Calculated properties

Q: What does ωB97M-V/SMD//B3LYP-D4 with 12 explicit outer waters plus a DLPNO-CCSD(T) correction found without them give for the aqueous equilibrium [ZnCl2(H2O)2] + Cl⁻ ⇌ [ZnCl3(H2O)]⁻ + H2O (remark: the same calculation in ωB97M-V/SMD missed its lab check; the method's mean absolute error on like measurements is 2.3 log units)?
A: The base-10 logarithm of the binding constant K at 25 °C is -1.1.

Q: What does r2SCAN give for regular Zn-O bonding site near the all-amorphous interface of HfO₂ on InGa₃Zn₂O₈ (0.2 Å into the amorphous InGa3Zn2O8 from interface 2, total charge 0, reaction: Zn-O + H2 → Zn-H + H-O) (remark: one path at one site in one model; not checked against measurements)?
A: The ΔE‡ (forward) is 0.12 eV, the backward barrier is 0.72 eV and the EFS − EIS is -0.61 eV.

Task: estimate the HSE06 result for H interstitial in amorphous In-Ga-Zn-O (In:Ga:Zn = 1:1:4) (EF at CBM, ½H₂ as reference state, 156-atom structure no. 4) (remark: a learned potential made the glass; not checked against measurements; includes a lasting rearrangement of the glass).
Answer: defect formation energy at the lowest-energy site (q = -1, OH beside two trapped electrons) -0.84 eV

Q: What does HSE06 on r²SCAN geometries give for an In atom (neighbours O at 2.13, 2.18, 2.20, 2.22 and 2.46 Å; nearest metal Zn at 3.15 Å; 1.93 Å from the defect) with the most spin in its sphere at an O vacancy (charge +1; the missing O was bonded to 1 In, 1 Ga and 1 Zn; nearest metals In at 1.9 Å, Zn at 2.0 Å, Ga at 2.7 Å, Zn at 3.4 Å and Ga at 3.5 Å) in amorphous In-Ga-Zn oxide (In:Ga:Zn = 1:2:1) (remark: not checked against measurements; a learned potential made the glass; it may ionize in a larger cell; this method's Ga and In couplings were 30 to 70% too small in two measured radicals; the isotropic part lacks core polarization; this form is never the stable one in HSE06)?
A: The ¹¹⁵In isotropic hyperfine coupling constant is 4113 MHz, the ¹¹⁵In HFCC (smallest-magnitude principal component) is 4041 MHz, the principal hyperfine parameter Aii of ¹¹⁵In (second largest in magnitude) is 4041 MHz and the ¹¹⁵In hyperfine coupling tensor principal component (largest in magnitude) is 4258 MHz.

Task: estimate the optB88-vdW//rev-vdW-DF2 result for the bond scission of adsorbed SiH₃SiH₂SiH₂ that gives SiH₃SiH₂* and SiH₂* on Si-terminated MoSi₂(112) with the tetragonal crystal structure (remark: not checked against measurements).
Answer: energy change of the surface reaction, each species adsorbed on its own -0.43 eV

Task: estimate the HSE06 result for Nb on Si's site in diamond cubic Si (Fd-3m) (charge -1, spin 1, about Td symmetry, nucleus: Si with 4 Si at 2.34 to 2.36 Å, 3.89 Å from the atom with the most spin, mean of 12 alike) (remark: the isotropic part lacks core polarization).
Answer: Si-29 contact hyperfine constant -21.7 MHz and silicon-29 dipolar hyperfine coupling constant (A∥ − A_iso)/2 -0.71 MHz

Task: estimate the RPBE ΔSCF on r²SCAN+rVV10 geometries result for an F atom (bonded to C; one of 2 alike) of gaseous difluorocarbene (CF2) (isolated molecule).
Answer: F 1s core-electron binding energy (CEBE) relative to vacuum after calibration to a single measured line 695.35 eV and F 1s binding energy shift relative to F bonded to H in gas-phase HF 1.04 eV

Q: What does r2SCAN give for the polar Pca2₁ phase of Hf₀.₅Zr₀.₅O₂ with 12.5 cat.% Ce ((111) film with εxx = εyy = 0% in the film plane, one quasirandom Hf₁₄Zr₁₄Ce₄O₆₄ supercell, monodomain, index 1 for the long axis, index 3 for the polarization direction relative to fluorite) (remark: not checked against measurements)?
A: The substrate-clamped piezoelectric constant d33,f in the out-of-plane direction is -2.86 pm/V.

Q: What does ωB97X-D3(BJ) give for the transition state of the gas-phase protolysis Rh(CH2CHCH2)3 + HN(CH3)2 → Rh(CH2CHCH2)2(N(CH3)2) + CH3CHCH2 (singlet reaction channel)?
A: The bond-breaking Rh···C distance is 2.32 Å, the breaking-bond Rh-C MBO is 0.76, the bond-breaking H···N distance is 1.38 Å, the breaking-bond H-N MBO is 0.30, the length of the developing rhodium–nitrogen bond is 2.11 Å and the MBO(Rh···N) for the bond being formed is 0.46.

Task: estimate the r²SCAN+rVV10 on rescaled rev-vdW-DF2 geometries result for one W atom replacing one Si atom 1.9 Å under the Si-terminated (101̄2) face of TaSi₂ (remark: the same calculation in rev-vdW-DF2 missed its lab check on pure metals).
Answer: substitution energy of W for Si relative to bulk W and bulk Si 2.17 eV and solute segregation energy (zero at the corresponding site 4.2 Å deep, negative where this site is more stable) -0.30 eV

Q: What does r²SCAN+rVV10 give for one He atom in Si₂₂C₂₂O₃₃H₆₆ supercell representing low-k OSG (SiCOH) with one terminal methyl per Si (lowest-energy interstitial site of one cell, centre 2.4 Å from the nearest pristine host atom, shortest contact with the host He···H 2.50 Å, static configuration) (remark: the glass is a bond-switching model)?
A: The harmonic vibrational frequency of the guest's highest mode with the glass atoms frozen is 110 cm^-1 and the harmonic wavenumber ν̃ of the 2nd highest guest mode in a rigid glass matrix is 90 cm^-1.

Q: What does PBEsol ΔSCF on r²SCAN+rVV10 geometries give for a surface Ga atom (bonded to 4 O, and to N of the adsorbate; 0.7 Å below the adsorbate-free surface's top heavy atom) beside reacted ZrCp(NMe2)3 (turned into C11H24N3Zr (with H from the slab, on Ga and O)) on InGaZnO₄ (amorphous, 6.9 surface OH per nm²) (coverage = 0.86/nm2) (remark: its lab check passed, but had no case like this; one small patch, and a learned potential made the glass; the surface is metastable, as it has a lower form; other products may be lower)?
A: The gallium 2p3/2 core-electron binding energy shift (ΔCEBE) from the same level in the substrate is 0.42 eV.

Task: estimate the rev-vdW-DF2//r²SCAN+rVV10 result for the reaction Sn (second layer) + Si (top layer) → Sn (top layer) + Si (second layer) (direct exchange between the top two layers; the two bonded atoms swap places directly, with no adatom or vacancy to help) on Si(001)-(2×1)-Cl surface with the in-plane lattice strained +3.0% from its unstrained value (2.51 nm² simulation cell) (remark: not checked against measurements).
Answer: ΔE‡ 3.02 eV and reverse activation barrier Ea(rev) 2.94 eV

Q: What does r2SCAN give for a stack of orthorhombic Hf0.5Zr0.5O2 between TiN(111) electrodes (interface ID: 1) (remark: one small model of the interface; the same calculation in HSE06 failed its lab check)?
A: The electron barrier height ΦB,n at the electrode/oxide interface is 0.49 eV.

Q: What does scalar-relativistic MP2 give for the Si + Ar system (two neutral atoms in free space) (lowest state found, referenced to the free atoms) (remark: not checked against measurements)?
A: The E_int at R = 1.6 Å is 6.925 eV, the E_int at R = 1.8 Å is 3.238 eV, the E_int at R = 2 Å is 1.558 eV, the E_int at R = 2.2 Å is 0.746 eV, the E_int at R = 2.4 Å is 0.336 eV and the E_int at R = 2.6 Å is 0.126 eV.

Task: estimate the ωB97M-V/SMD//B3LYP-D4 with no outer waters result for the complexation reaction [NiCl₂(H₂O)₄] + Cl⁻ ⇌ [NiCl₃(H₂O)₃]⁻ + H₂O in aqueous solution (remark: this method missed its lab check; the method's mean absolute error on like measurements is 8.1 log units).
Answer: base-10 logarithm of the binding constant K at 25 °C 3.2 and ΔG°_rxn(25 °C) -18.0 kJ mol⁻¹

Task: estimate the PBE0-D3(BJ) result for the gas-phase reaction Ge(hfac)2 + H2O → Ge(OH)(hfac) + Hhfac (hfac: hexafluoroacetylacetonato) (remark: not checked against measurements).
Answer: reaction enthalpy change, ΔH_rxn (298 K) 19.2 kJ mol⁻¹ and ΔS(298 K, 1 bar) for the reaction 47 J/(mol K)

Task: estimate the RPBE + Boltzmann transport with electron-phonon scattering result for PdHf₂ (No. 139) (remark: the same calculation in r2SCAN missed its lab check).
Answer: ρph along the a axis at 295 K 17.8 μΩ-cm, ρph along the c axis at 295 K 20.7 μΩ-cm, phonon-limited electrical resistivity at 295 K from the direction-averaged conductivity 18.7 μΩ-cm and electron mean free path λ at 295 K, from the ρλ product and the phonon-limited resistivity 6.64 nm

Q: What does PBE0-D3(BJ) on r²SCAN+rVV10 geometries give for the reaction Si-N + NH3 → Si-NH2 + H-N of one molecule with one Si-N bond in amorphous SiOCN (hydrogen content 11 at.%, cell composition Si₄₀O₄₀N₁₈C₁₀H₁₄) (on average for 3 bonds taken as representative) (remark: barely checked against measurements; the glass is a bond-switching model; probably about 0.2 eV too low, to judge by coupled cluster on molecules; at some sites the attacked bond doesn't fully break; at some sites a higher saddle may lie on the way; at some sites it includes the molecule's move from another atom, where it may react more easily)?
A: The activation energy relative to the molecule's lowest-energy state next to the bond is 2.62 eV.

Task: estimate the LDA result for La,Ce-codoped t-ZrO₂ (P42/nmc) with 12.5% La and 6.25% Ce on the cation sublattice and 3.12% of O sites vacant for charge compensation (cell and ions relaxed to zero stress, single Zr₂₆La₄Ce₂O₆₂ SQS cell) (remark: not checked against measurements; the tetragonal cell is distorted, and is tetragonal only on average).
Answer: computed energy gap (counting any defect levels) 1.9 eV

Task: estimate the ωB97M-V//r²SCAN+rVV10 result for the reaction SiMe3Cl → SiMe3* + Cl* (dissociative adsorption) on m-HfO₂(1̄11) (clean) (1.31 nm² simulation cell) (remark: not checked against measurements).
Answer: ΔE_ads before reaction (negative if bound) -0.91 eV and reaction energy relative to the separated reactants -2.37 eV

Q: What does r²SCAN-D4//ωB97X-D3(BJ) give for a reaction intermediate for the protolytic cleavage IrF₆ + HI → IrF₅I + HF (gas phase) (quartet, whose only reacting bonds are the old Ir-F and the new H-F) (remark: not checked against measurements; strong spin-orbit coupling is left out)?
A: The H − H(separated reactants) at 298 K is -5.7 kJ mol⁻¹.

Task: estimate the RPBE//r²SCAN+rVV10 result for the reaction GaCl3* → GaCl3(g) at the added Ga atom (originally bonded to 6 F) on GaF₃(011̄2) carrying one additional GaF₃ formula unit (in-plane supercell area: 2.01 nm2) (remark: not checked against measurements).
Answer: ΔE_des of the etch product 0.26 eV

Q: What does r²SCAN+rVV10 give for a vacuum-separated Hf₀.₅Zr₀.₅O₂ (001) slab containing 6 cation planes and constructed from the non-centrosymmetric orthorhombic structure (space group Pca2_1) ([001] polar axis, layer-by-layer Hf/Zr ordering, NH₃ adsorption on both faces (2 per face per 26 Å²), faces assigned by as-cut polarity) (remark: not checked against measurements; the film left that phase as it relaxed, and what it became depends on the search; sensitive to the arrangement of H; the k-mesh can miss a band edge)?
A: The ionization potential E_vac − E_VBM at the positively polarized surface is 3.79 eV and the E_vac − E_VBM at the negative polar surface is 4.96 eV.

Task: estimate the RPBE//rev-vdW-DF2 result for CH₃N adsorbed on the Ru(101̄5) surface (remark: the same calculation in rev-vdW-DF2 missed its lab check).
Answer: formation energy taking CH₄(g), NH₃(g) and H₂(g) as reference states 0.74 eV

Task: estimate the transition-state theory on optB88-vdW//r²SCAN+rVV10 result for Hf(NO3)4 adsorbed on a-Ta₂O₅ with an OH site density of 4.7 sites/nm² (1.27 nm² periodic slab model) (remark: not checked against measurements; one patch of a glass that a learned potential made; the slab has a lower form).
Answer: activation energy of non-dissociative desorption at 250 °C (Arrhenius) 2.31 eV, lg(k_des/s⁻¹), molecular desorption, T = 150 °C -7.1, lg(k_des/s⁻¹), molecular desorption, T = 250 °C -1.8, lg(k_des/s⁻¹), molecular desorption, T = 350 °C 1.7 and lg(k_des/s⁻¹), molecular desorption, T = 450 °C 4.3

Q: What does r²SCAN+rVV10//rev-vdW-DF2 give for the surface reaction SiH₂OCH₃(a) → CH₃O(a) + SiH₂(a) on ZrSi₂(021) terminated by Si (cell with c < a < b) (remark: not checked against measurements)?
A: The energy change of the surface reaction, each species adsorbed on its own is -0.50 eV.

Task: estimate the PBE0-D3(BJ)//ωB97X-D3(BJ) result for the electron-induced heterolytic cleavage CrOCl₃ → CrCl₃⁺ + O⁻ in the gas phase (remark: not checked against measurements).
Answer: Eth (thermochemical, 0 K) 12.53 eV

Task: estimate the r²SCAN ΔSCF on r²SCAN+rVV10 geometries result for a C atom (bonded to 2 H and 2 C; one of 2 alike) of intact adsorbed 3-hexyne on TiN(100) (clean surface) (coverage = 0.86/nm2) (remark: not checked against measurements; a bond of the surface opens).
Answer: initial-state part of the C 1s shift (relative to C bonded to 2 H and 2 C in gaseous hexyne, after adding the adsorbate-free surface's work function) -0.82 eV

Q: What does RPBE//rev-vdW-DF2 give for COH adsorbed on the Pt(111) surface (remark: the same calculation in rev-vdW-DF2 missed its lab check)?
A: The formation energy taking CH₄(g), H₂O(g) and H₂(g) as reference states is 1.48 eV.

Q: What does r²SCAN on r²SCAN+rVV10 geometries give for the reaction Si-O + H2O → Si-OH + H-O of one molecule with one Si-O bond in amorphous SiO₂ with one OH group per six Si atoms (Si₃₆O₇₅H₆ model) (at one Si–O–Si linkage of 152°, 1.62 Å breaking bond selected for a low-energy final state, target Si bonded to 4 O, leaving O to 2 Si) (remark: the same calculation in r2SCAN+rVV10 missed its lab check on reaction energies; the glass is a bond-switching model)?
A: The ΔEr with respect to the isolated gas molecule and the empty glass host (exothermic if < 0) is -0.69 eV.

Task: estimate the r²SCAN ΔSCF on r²SCAN+rVV10 geometries result for an O atom (in CH3O3S; bonded to S, and to Si of the surface) of the adsorbed product of the step OH* + MeSO3H → O3SMe* + H2O on SiO₂ (amorphous, 4.1 surface OH per nm²) (coverage = 0.69/nm2) (remark: not checked against measurements; one small patch, and a learned potential made the glass; the surface is metastable, as it has a lower form; the product may have lower forms).
Answer: O 1s binding energy shift relative to O bonded to S in gas-phase methanesulfonic acid 1.05 eV, initial-state part of the O 1s shift (relative to O bonded to S in gaseous MeSO3H) 2.08 eV and final-state (screening) part of the O 1s shift (relative to O bonded to S in gaseous MeSO3H) -1.03 eV